## L21 GaFeNi₂
r2SCAN results
states at the Fermi level per eV per atom of its element (Ni 3d): 0.91
states at the Fermi level per eV per atom of its element (Fe 3d): 1.24
states at the Fermi level per eV per atom of its element (Ga 4s): 0.048
states at the Fermi level per eV per atom of its element (Ga 4p): 0.37

## Mg2Co3Ga5 in C2/c
r2SCAN results
states at the Fermi level per eV per atom of its element (Co 3d): 0.73
states at the Fermi level per eV per atom of its element (Ga 4s): 0.037
states at the Fermi level per eV per atom of its element (Ga 4p): 0.21